Computed values

* HfCu2Zn3 (space group No. 191): r2SCAN meta-GGA magnitude of the Cu quadrupole coupling constant 15.4 MHz, highest nuclear quadrupole resonance frequency of copper 7.69 MHz, principal EFG component V_zz at the Zn site 2.68 ×10²¹ V/m², η_Q(Zn) 0.85, magnitude of the Zn quadrupole coupling constant 7.89 MHz, highest nuclear quadrupole resonance frequency of zinc 2.14 MHz
* Sr2ZnO3 (space group No. 71): r2SCAN meta-GGA magnitude of the Zn quadrupole coupling constant 60.9 MHz, highest nuclear quadrupole resonance frequency of zinc 18.3 MHz
* BaZnIn2Sn (space group No. 107): r2SCAN meta-GGA magnitude of the Zn quadrupole coupling constant 0.398 MHz, highest nuclear quadrupole resonance frequency of zinc 0.120 MHz, principal EFG component V_zz at the In site 9.07 ×10²¹ V/m², η_Q(In) 0.67, magnitude of the In quadrupole coupling constant 169 MHz, highest nuclear quadrupole resonance frequency of indium 27.2 MHz
* ordered Cs0.5Li0.5LaS2 (space group No. 63): r2SCAN+rVV10 magnitude of the Li quadrupole coupling constant 0.067 MHz, highest nuclear quadrupole resonance frequency of lithium 0.036 MHz, principal EFG component V_zz at the La site 3.26 ×10²¹ V/m², η_Q(La) 0.36, magnitude of the La quadrupole coupling constant 16.3 MHz, highest nuclear quadrupole resonance frequency of lanthanum 3.44 MHz
* CrPd14In (space group P4/mmm): r2SCAN meta-GGA magnitude of the In quadrupole coupling constant 11.5 MHz, highest nuclear quadrupole resonance frequency of indium 1.91 MHz
* C12H18N2O2 (space group No. 14): r2SCAN+rVV10 magnitude of the N quadrupole coupling constant 4.02 MHz, highest nuclear quadrupole resonance frequency of nitrogen 3.08 MHz
* BaRuInGa2 (space group P4/mmm): r2SCAN meta-GGA magnitude of the Ru quadrupole coupling constant 4.54 MHz, highest nuclear quadrupole resonance frequency of ruthenium 1.36 MHz, principal EFG component V_zz at the In site -32.4 ×10²¹ V/m², η_Q(In) 0.00, magnitude of the In quadrupole coupling constant 606 MHz, highest nuclear quadrupole resonance frequency of indium 101 MHz
* LaMg6Ga2 (space group No. 123): r2SCAN meta-GGA magnitude of the Ga quadrupole coupling constant 11.8 MHz, highest nuclear quadrupole resonance frequency of gallium 5.91 MHz
* BN (space group No. 42): r2SCAN+rVV10 magnitude of the N quadrupole coupling constant 0.105 MHz, highest nuclear quadrupole resonance frequency of nitrogen 0.080 MHz
* Nb5GaSb2 (space group No. 140): r2SCAN meta-GGA magnitude of the Sb quadrupole coupling constant 185 MHz, highest nuclear quadrupole resonance frequency of antimony 54.2 MHz
* C14H18BrNOS (space group P21): r2SCAN+rVV10 magnitude of the N quadrupole coupling constant 3.83 MHz, highest nuclear quadrupole resonance frequency of nitrogen 3.14 MHz, principal EFG component V_zz at the S site -22.6 ×10²¹ V/m², η_Q(S) 0.70, magnitude of the S quadrupole coupling constant 37.9 MHz, highest nuclear quadrupole resonance frequency of sulfur 20.4 MHz
* RbHg2InCl8 (space group No. 2): r2SCAN+rVV10 magnitude of the In quadrupole coupling constant 241 MHz, highest nuclear quadrupole resonance frequency of indium 37.8 MHz